{"formula": "Rh2Al8Ge", "sg": "No. 12", "xc": "r²SCAN", "elastic constant (C46) [GPa]": -0.1}
{"formula": "palladium dioxide", "sg": "No. 58", "case": "hole carriers", "xc": "HSE06+SOC", "Seebeck coefficient at 300 K (doping 1e+18 per cm³) [μV/K]": 617, "Seebeck coefficient at 300 K (doping 1e+19 per cm³) [μV/K]": 420, "Seebeck coefficient at 300 K (doping 1e+20 per cm³) [μV/K]": 234, "Seebeck coefficient at 300 K (doping 1e+21 per cm³) [μV/K]": 122}
{"formula": "Zr6FeZn2", "sg": "No. 189", "xc": "r2SCAN+SOC", "magnetic anisotropy constant [MJ/m³]": 0.078, "magnetic anisotropy energy [meV per magnetic atom]": 0.086}
{"formula": "Pd3Au2In2", "sg": "No. 166", "xc": "r²SCAN", "field gradient Vzz (Au) [×10²¹ V/m²]": -10.5, "field gradient's asymmetry (Au)": 0.00, "quadrupole coupling size (Au) [MHz]": 139, "highest NQR line (Au) [MHz]": 69.4}
{"formula": "Cr2Rh3Zn", "sg": "Pmmm", "xc": "r2SCAN+SOC", "orbital moments (spins along c, Cr) [μB]": 0.017, "orbital moments (spins along a, Cr) [μB]": 0.011}
{"formula": "Ca2InRuO6", "sg": "No. 12", "xc": "r2SCAN+SOC", "orbital moments (spins along [−0.02 1 0.14], Ru) [μB]": -0.019, "orbital moments (spins along [0.58 −0.05 1], Ru) [μB]": -0.018}
{"formula": "amorphous As12S12Sb25Se51", "xc": "r2SCAN with HSE06's shift", "theoretical Tauc gap [eV]": 1.531, "refractive index at 1550 nm": 2.956}
{"formula": "Sc3MnPd12", "sg": "No. 123", "xc": "r2SCAN+SOC", "orbital moments (spins along c, Mn) [μB]": 0.013, "orbital moments (spins along a, Mn) [μB]": 0.013}